Compound & Symmetry & System & Theory & Result \\
\hline
intermetallic Fe$_{5}$CoPt$_{4}$ & Pmmm, orthorhombic & (110) surface, thickness t = 4.3 Å & PBEsol+SOC & DOS within ~0.2 eV of E$_{F}$ 0.939 states/eV per atom; maximum site-projected spin moment 3.101 μB; largest single-atom μ$_{orb}$ (magnitude) 0.118 μB \\
intermetallic LuAgSn & P31m, trigonal & $\mathrm{Bi_{Sn}}$ center (next to 3 Ag and 6 Lu), sublattice concentration 1/9 & DFT-PBEsol & DOS within ~0.4 eV of E$_{F}$ 0.266 states/eV per atom \\